Computed values

| compound | case | theory | remark | result |
|---|---|---|---|---|
| bare Ru(0001) | triethylaluminium adsorbed on a full inhibitor layer of (dimethylamino)trimethylsilane (bound by SiMe3(NMe2) → SiC5H14N* + ½ H2; 1.9 per nm²), 1.57 nm² cell | transition-state theory on rev-vdW-DF2//r2SCAN+rVV10 | not checked against measurements; the inhibitors move aside, over an unknown barrier; with estimated vibrations | Arrhenius activation energy of molecular desorption at 250 °C 0.77 eV; log10 of the first-order rate constant for molecular desorption in s⁻¹ at 150 °C 10.7; log10 of the first-order rate constant for molecular desorption in s⁻¹ at 250 °C 12.5 |
| amorphous Si2N2O with 1.7 NH2, 3.4 OH and 3.4 NH per nm² | PH3 adsorbed, 1.18 nm² cell | transition-state theory on r2SCAN+rVV10 | not checked against measurements; one patch of a glass that a learned potential made; the slab has a lower form | Arrhenius activation energy of molecular desorption at 250 °C 0.22 eV; log10(A_des / s⁻¹) for molecular desorption at 250 °C 14.4; log10 of the first-order rate constant for molecular desorption in s⁻¹ at 150 °C 11.7; log10 of the first-order rate constant for molecular desorption in s⁻¹ at 250 °C 12.3; log10 of the first-order rate constant for molecular desorption in s⁻¹ at 350 °C 12.6; log10 of the first-order rate constant for molecular desorption in s⁻¹ at 450 °C 12.8 |
| clean Co(0001) | MoO2Cl2 adsorbed on a full inhibitor layer of 3-hexyne (bound by hexyne → C6H9* + ½ H2; 3.4 per nm²), less one molecule per cell,, in-plane cell area 1.47 nm² | transition-state theory on rev-vdW-DF2//r2SCAN+rVV10 | not checked against measurements; the reference layer relaxed to a lower form; with estimated vibrations | Arrhenius activation energy of molecular desorption at 400 °C 2.19 eV; log10 of the first-order rate constant for molecular desorption in s⁻¹ at 250 °C -3.9; log10 of the first-order rate constant for molecular desorption in s⁻¹ at 400 °C 0.8; log10 of the first-order rate constant for molecular desorption in s⁻¹ at 550 °C 3.8 |
| amorphous MoO3 with 4.1 × 10¹⁴ OH/cm² (model of Mo native oxide) | tetrakis(dimethylamido)hafnium adsorbed on a full inhibitor layer of aniline (bound by aniline + OH* → C6H6N* + H2O; 2.7 per nm²), less one molecule per cell,, in-plane cell area 1.46 nm² | transition-state theory on rev-vdW-DF2//r2SCAN+rVV10 | not checked against measurements; one patch of a glass that a learned potential made; with estimated vibrations | Arrhenius activation energy of molecular desorption at 250 °C 1.35 eV; log10 of the first-order rate constant for molecular desorption in s⁻¹ at 150 °C 4.4; log10 of the first-order rate constant for molecular desorption in s⁻¹ at 250 °C 7.5; log10 of the first-order rate constant for molecular desorption in s⁻¹ at 350 °C 9.5 |
| amorphous Al2O3 surface bearing 7.2 OH groups per nm² | Mo(CO)6 adsorbed on a full inhibitor layer of 2,2,6,6-tetramethyl-3,5-heptanedione (enol) (bound by Hthd + OH* → C11H19O2* + H2O; 1.8 per nm²), less one molecule per cell,, in-plane cell area 1.11 nm² | transition-state theory on ωB97M-V//r2SCAN+rVV10 | not checked against measurements; one patch of a glass that a learned potential made; the slab has a lower form; with estimated vibrations | Arrhenius activation energy of molecular desorption at 250 °C 0.69 eV; log10 of the first-order rate constant for molecular desorption in s⁻¹ at 150 °C 8.2; log10 of the first-order rate constant for molecular desorption in s⁻¹ at 250 °C 9.8; log10 of the first-order rate constant for molecular desorption in s⁻¹ at 350 °C 10.9 |
| clean TiN(100) surface | bis(ethylbenzene)molybdenum adsorbed on a full inhibitor layer of trimethoxy(propyl)silane (bound by Si(nPr)(OMe)3 → SiC5H13O2* + CH3O*; 1.7 per nm²), less one molecule per cell,, in-plane cell area 1.78 nm² | transition-state theory on r2SCAN+rVV10 | not checked against measurements; its electronic state is in doubt; with estimated vibrations | Arrhenius activation energy of molecular desorption at 250 °C 0.87 eV; log10(A_des / s⁻¹) for molecular desorption at 250 °C 18.4; log10 of the first-order rate constant for molecular desorption in s⁻¹ at 150 °C 8.0; log10 of the first-order rate constant for molecular desorption in s⁻¹ at 250 °C 10.0; log10 of the first-order rate constant for molecular desorption in s⁻¹ at 350 °C 11.4 |
| model native oxide of Cu: Cu2O(100), bridging OH coverage 5.6 per nm² | tetrakis(dimethylamido)hafnium adsorbed on a full inhibitor layer of aniline (bound by aniline + OH* → C6H6N* + H2O; 4.2 per nm²), in-plane cell area 1.43 nm² | transition-state theory on optB88-vdW//r2SCAN+rVV10 | not checked against measurements; with estimated vibrations | Arrhenius activation energy of molecular desorption at 250 °C 0.81 eV; log10 of the first-order rate constant for molecular desorption in s⁻¹ at 150 °C 9.4; log10 of the first-order rate constant for molecular desorption in s⁻¹ at 250 °C 11.3; log10 of the first-order rate constant for molecular desorption in s⁻¹ at 350 °C 12.5 |
| native oxide of Co metal (wurtzite CoO(0001) model, 5.7 bridging OH groups per nm²) | MoCl5 adsorbed on a full inhibitor layer of butanethiol (bound by BuSH + OH* → C4H9S* + H2O; 5.7 per nm²), in-plane cell area 1.40 nm² | transition-state theory on r2SCAN+rVV10 | not checked against measurements; with estimated vibrations | Arrhenius activation energy of molecular desorption at 400 °C 0.60 eV; log10(A_des / s⁻¹) for molecular desorption at 400 °C 16.5; log10 of the first-order rate constant for molecular desorption in s⁻¹ at 250 °C 10.7; log10 of the first-order rate constant for molecular desorption in s⁻¹ at 400 °C 12.1; log10 of the first-order rate constant for molecular desorption in s⁻¹ at 550 °C 12.9 |
| amorphous HfO2 surface bearing 6.7 OH groups per nm² | AsH3 adsorbed, in-plane cell area 1.19 nm² | transition-state theory on ωB97M-V//r2SCAN+rVV10 | not checked against measurements; one patch of a glass that a learned potential made | Arrhenius activation energy of molecular desorption at 250 °C 0.47 eV; log10 of the first-order rate constant for molecular desorption in s⁻¹ at 150 °C 9.1; log10 of the first-order rate constant for molecular desorption in s⁻¹ at 250 °C 10.2; log10 of the first-order rate constant for molecular desorption in s⁻¹ at 350 °C 10.9; log10 of the first-order rate constant for molecular desorption in s⁻¹ at 450 °C 11.4 |
| clean W(110) | tetrakis(dimethylamido)hafnium adsorbed on a full inhibitor layer of pyrrole (bound by pyrrole → C4H4N* + ½ H2; 4.7 per nm²), in-plane cell area 1.48 nm² | transition-state theory on r2SCAN+rVV10 | not checked against measurements; with estimated vibrations | Arrhenius activation energy of molecular desorption at 250 °C 1.00 eV; log10(A_des / s⁻¹) for molecular desorption at 250 °C 19.1; log10 of the first-order rate constant for molecular desorption in s⁻¹ at 150 °C 7.1; log10 of the first-order rate constant for molecular desorption in s⁻¹ at 250 °C 9.4; log10 of the first-order rate constant for molecular desorption in s⁻¹ at 350 °C 11.0 |
| AlN(0001), with NH2 on three in four of the top Al atoms and NH3 on the rest, carrying the product of N-H* + Mo(NtBu)2(NMe2)2 → N-Mo(NtBu)2(NMe2)* + HNMe2 | H2 adsorbed, in-plane cell area 1.00 nm² | transition-state theory on optB88-vdW//r2SCAN+rVV10 | not checked against measurements; the polar slab has an unscreened field; the precursor's own reaction is doubtful | Arrhenius activation energy of molecular desorption at 250 °C 0.04 eV; log10 of the first-order rate constant for molecular desorption in s⁻¹ at 150 °C 11.3; log10 of the first-order rate constant for molecular desorption in s⁻¹ at 250 °C 11.4; log10 of the first-order rate constant for molecular desorption in s⁻¹ at 350 °C 11.4; log10 of the first-order rate constant for molecular desorption in s⁻¹ at 450 °C 11.4 |
| β-Si3N4(0001) surface terminated with 6.0 OH nm⁻² and 6.0 NH nm⁻² | dicarbonyl(methylcyclopentadienyl)(nitrosyl)molybdenum adsorbed, in-plane cell area 1.50 nm² | transition-state theory on optB88-vdW//r2SCAN+rVV10 | not checked against measurements; the slab has a lower form | Arrhenius activation energy of molecular desorption at 250 °C 0.79 eV; log10 of the first-order rate constant for molecular desorption in s⁻¹ at 150 °C 8.4; log10 of the first-order rate constant for molecular desorption in s⁻¹ at 250 °C 10.3; log10 of the first-order rate constant for molecular desorption in s⁻¹ at 350 °C 11.5; log10 of the first-order rate constant for molecular desorption in s⁻¹ at 450 °C 12.3 |
| clean Cu(111) | HfCl4 adsorbed on a full inhibitor layer of pyridine (bound by pyridine → C5H4N* + ½ H2; 4.7 per nm²), less one molecule per cell,, in-plane cell area 1.48 nm² | transition-state theory on optB88-vdW//r2SCAN+rVV10 | not checked against measurements; it binds more strongly between the inhibitors; rates may be too high at low temperature; with estimated vibrations | Arrhenius activation energy of molecular desorption at 250 °C 0.72 eV; log10 of the first-order rate constant for molecular desorption in s⁻¹ at 150 °C 7.3; log10 of the first-order rate constant for molecular desorption in s⁻¹ at 250 °C 9.0; log10 of the first-order rate constant for molecular desorption in s⁻¹ at 350 °C 10.1 |
| amorphous SiO2 surface bearing 4.1 OH groups per nm² | benzotriazole adsorbed, in-plane cell area 1.45 nm² | transition-state theory on optB88-vdW//r2SCAN+rVV10 | not checked against measurements; one patch of a glass that a learned potential made; the slab has a lower form | Arrhenius activation energy of molecular desorption at 250 °C 1.56 eV; log10 of the first-order rate constant for molecular desorption in s⁻¹ at 150 °C 0.2; log10 of the first-order rate constant for molecular desorption in s⁻¹ at 250 °C 3.7; log10 of the first-order rate constant for molecular desorption in s⁻¹ at 350 °C 6.1; log10 of the first-order rate constant for molecular desorption in s⁻¹ at 450 °C 7.8 |
| clean Pt(111) | MoOF4 adsorbed, in-plane cell area 1.07 nm² | transition-state theory on r2SCAN+rVV10 | its electronic state is in doubt | Arrhenius activation energy of molecular desorption at 250 °C 0.56 eV; log10(A_des / s⁻¹) for molecular desorption at 250 °C 15.9; log10 of the first-order rate constant for molecular desorption in s⁻¹ at 150 °C 9.2; log10 of the first-order rate constant for molecular desorption in s⁻¹ at 250 °C 10.5; log10 of the first-order rate constant for molecular desorption in s⁻¹ at 350 °C 11.4; log10 of the first-order rate constant for molecular desorption in s⁻¹ at 450 °C 12.0 |
| amorphous TiO2 surface bearing 4.1 OH groups per nm² | MoO2Cl2 adsorbed on a full inhibitor layer of aniline (bound by aniline + OH* → C6H6N* + H2O; 2.7 per nm²), less one molecule per cell,, in-plane cell area 1.46 nm² | transition-state theory on r2SCAN+rVV10 | not checked against measurements; one patch of a glass that a learned potential made; with estimated vibrations | Arrhenius activation energy of molecular desorption at 400 °C 1.43 eV; log10(A_des / s⁻¹) for molecular desorption at 400 °C 17.9; log10 of the first-order rate constant for molecular desorption in s⁻¹ at 250 °C 4.1; log10 of the first-order rate constant for molecular desorption in s⁻¹ at 400 °C 7.2; log10 of the first-order rate constant for molecular desorption in s⁻¹ at 550 °C 9.1 |